First-principles data

Formula & Space group & Case & Functional & Remark & Ionization energy [eV] \\
\hline
NaYF4 (sodium yttrium tetrafluoride) & R-3m & (11-20) face, film thickness 3.9 Å & PBEsol & - & 8.4 \\
ordered BiSbSe1.5Te1.5 & Cm & 2D sheet, 1L & PBE+D3(BJ) & doubtful & 5.6 \\
ordered Hf0.5Ti0.5O2 & Pmc21 & (110) face, film thickness 10.7 Å & PBE & - & 7.4 \\
Li3LaPSb & P3m1 & (11-20) face, film thickness 8.9 Å & PBE & - & 3.8 \\